{"formula": "InGaZnO4 (amorphous, quench rate = 270 K/ps)", "case": "O atom (bonded to 1 In and 2 Zn; 1.55 Å from the defect) at interstitial H (charge +1; as a hydroxyl; nearest metals Ga at 2.3 Å, Zn at 2.5 Å, Zn at 2.7 Å, In at 2.8 Å and In at 3.5 Å)", "xc": "r2SCAN", "remark": "such values missed their lab check; a learned potential made the glass; includes a lasting rearrangement of the glass", "¹⁷O quadrupole coupling C_Q (eQV_zz/h) [MHz]": 2.81, "asymmetry ηQ of the quadrupole coupling tensor": 0.36}